Computed values

## CsPbBiF6 [P312]
DFT (LDA) results
mean atomic volume: 22.4 Å³ per atom

## Ga3PN2 [Cmc2_1], on the lattice of Ga3AsN2
DFT-PBEsol results
remark: without LO-TO splitting
top zone-centre optical mode: 577 cm-1

## CsAuBr6 (cesium gold bromide) [R-3]
DFT (r2SCAN) results
calculated E_gap: 0.80 eV

## RhRu2Al3 [P4/mmm]
DFT (r2SCAN) results
electron-phonon resistivity at 300 K: 8.5 μΩ-cm

## AgSO4 [P-1], +3% biaxial strain in the (010) plane
DFT-PBEsol results
wavenumber of the lowest-lying optical phonon at the Brillouin zone centre (negative if imaginary): 63.30 cm-1

## ordered W0.5Mo0.5S2 [P-6m2], +3% biaxial strain in the (0001) plane
r2SCAN+D3(BJ) results
length of lattice vector a: 3.264 Å
c-axis length: 12.23 Å
theoretical density: 6.006 g/cm3
mean distance to the closest neighbouring atom: 2.426 Å
shortest S–neighbor distance in the first coordination shell: 2.424 Å
longest S bond length in the first coordination shell: 2.427 Å

## RbGeSbBr6 [P312], +2% uniaxial strain along [0001]
DFT-PBEsol results
wavenumber of the lowest-lying optical phonon at the Brillouin zone centre (negative if imaginary): 16.26 cm-1
average ε∞: 4.027
static refractive index n(0) averaged over directions: 2.007
birefringence Δn (ne − no): -0.332

## Ga5BN6 [P3m1]
RPA@r2SCAN results
E_f: -0.54 eV atom⁻¹

## Pb4SnSSe4 [R3m]
PET-MAD-S 1.6 (machine-learned potential) results
remark: without LO-TO splitting
top zone-centre optical mode: 210 cm-1

## CdHgZn5S7 [R3m]
CAM-B3LYP results
calculated direct gap Eg,dir: 4.586 eV

## ordered Mg0.8Zn0.2O [R-3m], -1.6% biaxial strain in the (0001) plane
rigid-ion Morse (force field) results
mean atomic volume: 9.2 Å³ per atom

## ordered In0.75Ga0.25As [Amm2]
DFT-PBEsol results
remark: without LO-TO splitting
top zone-centre optical mode: 229 cm-1